First-principles data

DFT-r2SCAN gives interstitial Rh in amorphous HfAl<sub>2</sub>O<sub>5</sub> (charge state q = +2, lowest-energy site per supercell, averaged over supercells) (remark: this method missed its lab check; a learned potential made the glass) a distance from Rh to its nearest atom of 2.02 Å.

DFT-r2SCAN predicts that Rh on Si's site at the perfect 60° dislocation in Si [Fd-3m] (Burgers vector 1/2⟨110⟩, line along ⟨110⟩, glide plane (111), core structure: glide set, with a 5/7 ring and its core atoms paired along the line, one defect per 15.4 Å of line) has a distance from Rh to its nearest atom (in the bulk, charge +1) of 2.33 Å and a Löwdin charge of Rh (in the bulk, charge +1) of 0.17 e.

DFT-r2SCAN gives interstitial Rh in amorphous GeSe<sub>2</sub> (charge state q = -1, lowest-energy site per supercell, averaged over supercells) (remark: this method missed its lab check; a learned potential made the glass; the guest binds to a flaw of the glass in some cells) a distance from Rh to its nearest atom of 2.38 Å.